Crystal & Space group & System & Method & Remark & Result \\
\hline
Si3Ge (P-4m2) with B on 4.17% of the Si sites (1.5×10²¹ cm⁻³) & - & ordered alloy, periodic array of neutral dopants, site beside 4 Si, at the undoped r2SCAN lattice, site symmetry -42m, no spin-orbit coupling & r2SCAN & not checked against measurements; another form is close in energy, and other methods may prefer it & number of free holes contributed by each dopant atom 1 \\
gas-phase reaction cyclo[C(CH2)CHCHCHCH] → cyclo[C(CH2)CHCCHCH] + H & - & - & a collision-limit estimate on r2SCAN-D4//PBE0-D3(BJ) with Lindemann falloff & not checked against measurements & log10 of an upper bound on the rate constant in s⁻¹ at 300 °C, in 100 Pa of N$_{2}$ -25.1 \\
non-crystalline Al$_{2}$O$_{3}$ carrying 7.2 OH per nm² of surface & - & C atom (bonded to H, 2 C and Ru; one of 5 alike) of intact adsorbed RuCpEt(CO)2, surface concentration Γ = 0.90 nm⁻² & r2SCAN ΔSCF on r2SCAN+rVV10 geometries & not checked against measurements; one small patch, and a learned potential made the glass; the surface is metastable, as it has a lower form & core-level C 1s binding-energy shift (relative to C bonded to H, 2 C and Ru in gaseous RuCpEt(CO)2) -0.50 eV; initial-state part of the C 1s shift (relative to C bonded to H, 2 C and Ru in gaseous RuCpEt(CO)2) 0.23 eV; final-state (screening) part of the C 1s shift (relative to C bonded to H, 2 C and Ru in gaseous RuCpEt(CO)2) -0.73 eV \\
C & Fd-3m & O on C's site, charge +2 & r2SCAN + T-matrix & not checked against measurements & resonance frequency for phonon scattering 8.1 THz \\
non-crystalline SiO$_{2}$ with 4.1 surface OH groups per square nanometer & - & reaction O-H* + Ta(NMe2)5 → O-Ta(NMe2)4* + HNMe2 (Ta(NMe2)5 = pentakis(dimethylamido)tantalum) at a full inhibitor layer of acetic acid (bound by AcOH + OH* → C2H3O2* + H2O; 3.4 per nm²), less one molecule per cell,, surface cell area 1.45 nm² & r2SCAN+rVV10 & not checked against measurements; one patch of a glass that a learned potential made; the slab has a lower form & reaction energy with the products still adsorbed, referenced to the separated reactants -0.62 eV; ΔE$_{rxn}$ (separated reactants → separated products) -1.27 eV \\
the reaction Si2H6* → SiH3SiH2* + H* on Ni/Si-terminated NiSi(111) precovered with 2.6 Si per nm² & - & 1.16 nm² cell & optB88-vdW//rev-vdW-DF2 & the same calculation in rev-vdW-DF2 missed its lab check on clean surfaces' barriers & activation energy from the adsorbed reactant 0.33 eV; E$_{a}$,rev (from separately adsorbed products) 1.08 eV; transition-state energy relative to the gas-phase reactant -0.15 eV \\
F adsorbed on clean Ge(100)-p(2×2) with tilted dimers, 9.4 atoms/nm² & - & reaction 1/2 F2(g) → F(surface), 1.28 nm² supercell & rev-vdW-DF2//r2SCAN+rVV10 & r2SCAN+rVV10 missed its lab check on metals; a rebuilt layer, which a real surface needn't reach & mean reaction energy between zero coverage and this coverage -3.37 eV; incremental reaction energy, averaged from 7.8 per nm² up to this coverage -3.11 eV \\
aqueous Si(OSiH$_{3}$)$_{2}$(OH)-OSiH$_{3}$ + NH$_{2}$O⁻ reaction (Si–O cleavage, SiO$_{2}$ cluster model) & - & explicit solvation by 3 further H2O, 1 mol dm⁻³ etchant, by an associative mechanism & PBE0-D3(BJ)/SMD//B3LYP-D4 & this method missed its lab check; the change with temperature is unreliable; B3LYP-D4 and ωB97M-V disagree, so the saddle may be misplaced; a lower path may exist & log10 of the Eyring rate constant per bond (s⁻¹) at 80 °C and 1 M etchant 1.2 \\
amorphous InGaZnO4 & - & Zn atom (bonded to 4 O; 2.91 Å from the defect) at interstitial H (charge -1; as H on metal; nearest metals Ga at 1.7 Å, Zn at 1.8 Å, Ga at 2.9 Å, Zn at 2.9 Å and Ga at 3.2 Å) & LAK on r2SCAN geometries & such values missed their lab check; a learned potential made the glass; usually not the lowest form at this charge & ⁶⁷Zn quadrupole coupling constant (C_Q) -23.4 MHz \\
Hf-substitutional Zr in freestanding ML 1T-HfS$_{2}$ & - & - & HSE06 & such sites, shapes and spins missed their lab check & N_↑ − N_↓ (q = +2) 0.0 Bohr magnetons; nearest-neighbor distance of the Zr atom (to S) in the +2 charge state 2.47 Å; Bader charge on Zr (q = +2) 2.19 e; N_↑ − N_↓ (q = 0) 0.0 Bohr magnetons; nearest-neighbor distance of the Zr atom (to S) in the 0 charge state 2.56 Å; Bader charge on Zr (q = 0) 2.24 e \\
C$_{2}$H$_{5}$(ads) on CoAl(110), mixed Al–Co termination & - & supercell area of 0.91 nm² & rev-vdW-DF2 & - & work function at a coverage of 7.7 per nm² 3.56 eV; Δq$_{Bader}$ per adsorbate (mean, negative for electron gain) at 7.7 nm⁻² -0.52 e; work function at a coverage of 8.8 per nm² 3.96 eV; Δq$_{Bader}$ per adsorbate (mean, negative for electron gain) at 8.8 nm⁻² -0.56 e \\
zinc-blende SiGe & F-43m & vacancy of Si, an ordered alloy, net spin 2 μB at charge -2 and 1 μB at charge -3 & HISS & the spin is unsure; one charge would lose its carrier to a band; such values missed their lab check & E$_{opt}$ (vertical), electron photoionization to the conduction band from charge -3 0.17 eV; vertical emission energy for radiative hole capture at charge state -3 1.19 eV \\
hydroxylated monoclinic HfO2(-111), with 2.3 terminal OH and 2.3 bridging OH per nm² & - & surface Hf atom (bonded to 6 O, and to Cl of the adsorbate; 1.7 Å below the adsorbate-free surface's top heavy atom) beside reacted SiH3Cl (split into SiH3 (on Hf and O) and Cl (on Hf)), coverage 0.76 per nm² & r2SCAN ΔSCF on r2SCAN+rVV10 geometries & its lab check passed, but had no case like this; its calibration, in a metal, may not carry over; other products may be lower; less sure for a transition metal in a compound & Hf 4f7/2 core-level binding energy (CLBE, from the surface's pre-adsorption vacuum level, aligned to one measured peak) 21.43 eV \\
antipolar orthorhombic (Pbca) Hf0.5Zr0.5O2 with Lu on 12.5% of the cation sites and Ta on 12.5% of the cation sites & - & stress-free, one quasi-random Hf12Zr12Lu4Ta4O64 cell & r2SCAN+rVV10 & not checked against measurements & energy referenced to the polar Pca21 structure -16.9 meV per formula unit \\
reaction AlH3(N(CH3)3)* → AlH3* + N(CH3)3* on Al-terminated θ-CuAl2(001) precovered with 2.2 acac per nm² & - & 1.83 nm² cell, acac: acetylacetonate & rev-vdW-DF2 & this method missed its lab check on clean surfaces' barriers; the layer has a lower arrangement that the search missed; the surface itself rearranges; the layer rearranges into a higher form than its reference, and a lower one may exist; only an estimate, as no saddle converged; the clean surface's cell may differ in width & difference in gas-referenced transition-state energy between the covered and clean surfaces (covered − clean) 0.58 eV \\
β-Si$_{3}$N$_{4}$(0001) (NH$_{2}$: 6.0 nm⁻², NH: 6.0 nm⁻²) & - & band of the N-H stretch of hydrogen-bonded NH2 bonded to two Si (the lower in wavenumber of 2 such; one mode per cell) at the reacting site before the step N-MoF5* + NH3 → N-MoF4(NH2)* + HF (earlier: MoF6 binds at N-H and loses F as HF; one surface proton had also moved), 1.5 nm² surface cell & rev-vdW-DF2 & not checked against measurements & IR band intensity per simulation cell (electric field along the surface normal) 4.1 km/mol \\
reaction RhCl(PF3)2(g) + O2(g) → Rh(s) + 2 POF3(g) + 1/2 Cl2(g) & - & - & r2SCAN+rVV10//rev-vdW-DF2 & this method missed its lab check, putting depositions too far uphill & ΔE$_{elec}$ of reaction -4.94 eV; Δ$_{r}$G at 200 °C, p$_{i}$ = 1 bar for every gas -5.03 eV; Δ$_{r}$G at 300 °C, p$_{i}$ = 1 bar for every gas -5.05 eV; Δ$_{r}$G at 400 °C, p$_{i}$ = 1 bar for every gas -5.06 eV \\
wurtzite-type AlN with magnesium substituted on 4.17% and zirconium on 4.17% of the cation sites & - & unstressed single-domain crystal, disorder represented by a single Al$_{44}$Mg$_{2}$Zr$_{2}$N$_{48}$ quasirandom cell & HSE06 & the same calculation in r2SCAN+rVV10 missed its lab check & piezoelectric charge coefficient (d33) 7.1 pm/V; piezoelectric charge coefficient (d31) -2.8 pm/V; piezoelectric charge coefficient (d15) -2.8 pm/V; d$_{33,f}$ with in-plane substrate clamping, along c 5.18 pm/V \\
one Ag atom replacing one Si atom 4.4 Å under the Si-terminated (111) face of TiSi$_{2}$ in the C54 structure & - & axis convention a < b < c & rev-vdW-DF2 & the clean surface is partly reconstructed & vertical offset of Ag above the highest atoms of the clean substrate -4.24 Å; Ag displacement from the ideal lattice site 0.16 Å; shortest Ag–Si distance 2.49 Å; shortest Ag–Ti distance 2.65 Å; AIM atomic charge q_Ag -0.65 e; greatest distance moved by a host atom 0.21 Å \\
monoclinic RhBi$_{2}$ & - & after r2SCAN structural relaxation, unit cell with b < a < c & PBEsol & - & ρ$_{0λ}$ from the directionally averaged conductivity in the constant-mean-free-path approximation 48.1 ×10⁻¹⁶ Ω m² \\
amorphous gallium zinc oxide with an atomic Ga:Zn ratio of 5:1 & - & O atom (neighbours Ga at 1.85 Å (which has 3 O), Ga at 1.91 Å (5 O), Zn at 1.95 Å (4 O); 2.86 Å from the defect) at an O vacancy (charge +1; the missing O was bonded to 3 Ga; nearest metals Ga at 1.7 Å, Ga at 1.8 Å, Ga at 2.3 Å, Ga at 3.4 Å and Ga at 3.4 Å) & r2SCAN & not checked against measurements; a learned potential made the glass; this form is never the stable one in HSE06 & ¹⁷O a$_{iso}$ -60.0 MHz; ¹⁷O hyperfine tensor eigenvalue closest to zero -45.5 MHz; intermediate-magnitude principal component of the oxygen-17 hyperfine interaction -46.2 MHz; principal ¹⁷O hyperfine coupling constant of largest magnitude -88.2 MHz \\
Au_2 cluster adsorbed on Ru(0001) & - & lowest-energy non-flat-lying structure & r2SCAN+rVV10 & - & shortest Au-Au distance in the cluster 2.50 Å; shortest interatomic distance to Ru in the surface 2.67 Å; sum of the Bader charges of the cluster atoms -0.39 e; net spin magnetisation of the cluster by Hirshfeld partitioning 0.0 Bohr magnetons; cluster adhesion energy referenced to the unrelaxed gas-phase cluster in its supported shape (positive means bound) 3.18 eV \\
3C-SiC & - & scandium dopant on a carbon site (Sc$_{C}$), chemical potentials referenced to the elemental phases & r2SCAN with HSE06 band edges & not converged with the cell's size; not checked against measurements & defect formation energy at mid-gap 7.45 eV; lowest-formation-energy charge state at midgap 2 e \\
gas-phase dissociative ionization e⁻ + ZnMe(OtBu) → ZnMe⁺ + OtBu + 2 e⁻ & - & - & PBE0-D3(BJ)//ωB97X-D3(BJ) & not checked against measurements & thermochemical reaction threshold ΔE(0 K) 10.95 eV \\
the reaction SiF3CH3* → CH3* + SiF3* on Ni-terminated δ-Ni2Si(100) (axes b < a < c) & - & - & rev-vdW-DF2 & - & r(C···Si) of the scissile bond in the transition structure 2.05 Å; transition-state imaginary-mode wavenumber with immobile slab atoms, sign dropped 116 cm^-1; Q$_{ads}$^TS (Bader, net) -0.20 e; ZPVE correction to the forward barrier height -0.03 eV \\
fluorine incorporated in place of oxygen in the amorphous In$_{2}$O$_{3}$ network & - & O site, host d(O–In) = 2.10, 2.18, 2.21, 2.22 Å, E$_{F}$ = E$_{CBM}$, μ = ½E(F$_{2}$) and ½E(O$_{2}$) & HSE06 (relaxed in HSE06) & a learned potential made the glass; not checked against measurements; one site in one model; includes a lasting rearrangement of the glass & formation energy in charge state -1 0.62 eV \\
pyridine adsorbed on GaN(0001), with NH2 on three in four of the top Ga atoms and NH3 on the rest & - & adsorbed without dissociation, 0.95/nm² & rev-vdW-DF2//r2SCAN+rVV10 & not checked against measurements; the slab has an unscreened polarization field & adsorption energy, negative when adsorption is favourable -0.43 eV \\
MoSi$_{2}$ & I4/mmm & substrate-free layer, 0.68 nm thick, parallel to the (110) plane, slab of 3 atomic layers, ordered N adlayer (5.6 atoms/nm²) on the top surface & r2SCAN & not checked against measurements & energy of adsorption per nitrogen atom from 1/2 N$_{2}$, negative when bound, neglecting zero-point vibrations -0.70 eV \\
Cl at the Σ17 (410)[001] symmetric tilt grain boundary in fcc Cu & - & dopant on Cu site, 1.26 dopant atoms/nm² & r2SCAN + Landauer transport & this method missed its lab check on pure metals' clean boundaries; may not be converged & ΔRA relative to the clean boundary 0.177 fΩ m²; specific resistance 0.306 fΩ m²; average probability of electron reflection 25.8 %; Landauer conductance divided by cross-sectional area 0.8424 ×10¹⁵ S/m² \\
an isolated pair of neutral N and W atoms & - & lowest electronic state found, relative to the separate atoms & scalar-relativistic CCSD(T) & not checked against measurements; lacks spin-orbit coupling, which matters here & interaction energy at a separation of 0.8 Å 133.8 eV; interaction energy at a separation of 0.9 Å 74.18 eV; interaction energy at a separation of 1 Å 40.14 eV; interaction energy at a separation of 1.1 Å 20.21 eV; interaction energy at a separation of 1.2 Å 8.293 eV; interaction energy at a separation of 1.3 Å 1.159 eV \\
gas-phase formation of Pt(SiH3)Cl(CO)2 and SiH3Cl from PtCl2(CO)2 and Si2H6 by silylation & - & - & transition-state theory with Eckart tunneling on ωB97M-V//ωB97X-D3(BJ) & not checked against measurements; a far lower saddle may exist & base-10 logarithm of the limiting high-pressure rate constant k$_{∞}$ in cm³ molecule⁻¹ s⁻¹ at 100 °C -30.2; base-10 logarithm of the limiting high-pressure rate constant k$_{∞}$ in cm³ molecule⁻¹ s⁻¹ at 200 °C -26.9; base-10 logarithm of the limiting high-pressure rate constant k$_{∞}$ in cm³ molecule⁻¹ s⁻¹ at 300 °C -24.7; base-10 logarithm of the limiting high-pressure rate constant k$_{∞}$ in cm³ molecule⁻¹ s⁻¹ at 400 °C -23.2 \\
hydroxylated β-Ga$_{2}$O$_{3}$(010) at a terminal OH coverage of 5.8 nm⁻² and a bridging OH coverage of 5.8 nm⁻² & - & Ga atom (in GaHO; bonded to O, and to 4 O of the surface) of the adsorbed product of the step (O)2GaEt* + H2O → (O)2Ga(OH)* + C2H6 (earlier: GaEt3 binds at O-H and loses Et as C2H6, then the grafted group loses Et as C2H6 to another O-H), surface concentration Γ = 0.73 nm⁻² & HSE06 ΔSCF on r2SCAN+rVV10 geometries & its lab check passed, but had no case like this; the product may have lower forms & E$_{B}$(Ga 2p3/2) − E$_{B}$(substrate Ga 2p3/2) -0.05 eV \\